Task: estimate the HISS result for a Si dangling bond (backed by two Si and one O) with Sb in place of the Si near the interface of HfO2/SiO2 on Si(001) (0.5 Å into the Si from interface 4, the lower (001) face of Si against SiO2) (remark: one site in one model; not checked against measurements).
Answer: passivation reaction energy (negative if exothermic) exchanging atoms with rhombohedral Sb and Si (Fermi level at mid-gap of Si) 0.03 eV

Q: What does HISS give for a Si dangling bond (backed by three O) with Sb in place of the Si near the interface of SiO2 on Si0.75Ge0.25(110) strained to Si (depth in a-SiO2 = 4.3 Å, relative to interface 2) (remark: one site in one model; not checked against measurements)?
A: The passivation reaction energy (negative if exothermic) exchanging atoms with rhombohedral Sb and Si (Fermi level at mid-gap of Si0.75Ge0.25) is 2.05 eV.